Computed values

Within r2SCAN, Sc₁₂Cu₆Ag (Im3̄) (remark: metallic, and in good metals electrons carry most of the heat) is found to have a B/G ratio of 2.60, a longitudinal acoustic velocity of 5.04 km/s, a transverse acoustic velocity of 2.54 km/s, a mean acoustic wave velocity of 2.85 km/s, a Debye temperature of 314 K and a minimum lattice thermal conductivity of 0.77 W m-1 K-1. Y₂PdAu₃Al₄ (P4̄m2) was studied in r2SCAN, where its lightness in the CIE L*a*b* color space equals 77, its CIELAB red-green coordinate a* equals 7, its CIELAB b* (+ yellow, − blue) equals 9 and its CIELAB chroma C* equals 12. Within r2SCAN+rVV10, La₆Bi₂Te₃Se (C2/m) is found to have a Se 4p projected DOS at the Fermi level (states/eV per Se atom) of 0.038. Within r2SCAN, MnPd3Zn12 (P4/mmm) is found to have a mean Bader atomic volume of manganese of 12.7 Å^3, a mean Bader atomic volume of palladium of 17.6 Å^3 and a mean Bader atomic volume of zinc of 13.0 Å^3.